chalcopyrite CdGeP₂ [I4̄2d], substitutional vanadium on the Cd site, 25% V
functional: HSE12
computed occupied-unoccupied gap: 1.056 eV
total spin moment per cell: 3 μ_B
largest local spin magnetic moment μ_spin: 2.467 μ_B